Computed values

Within r2SCAN+rVV10, a surface Al atom (bonded to 9 Al, and to Co of the adsorbate; 0.1 Å above the adsorbate-free surface's top heavy atom) beside the adsorbed product of the step Co(C5H5)(CO)* → Co(C5H5)* + CO* (earlier: CoCp(CO)2 dissociates at its bond to CO) on bare Al(111) (coverage 0.91 per nm²) (remark: the product may have lower forms) is found to have a shortest bond length Al-Al of 2.83 Å, a longest bond length Al-Al of 2.93 Å and a bond length Al-Co (to the adsorbate) of 2.44 Å.